Within Hartree-Fock, tetragonal Rb4NaAgLi2Te4 (I-42m, tetragonal) (remark: doubtful: it includes the strain energy of another functional's geometry) is found to have an energy of mixing from Rb2NaLiTe2 and Rb2AgLiTe2 in the P-4m2 structure of 0.789 meV/atom.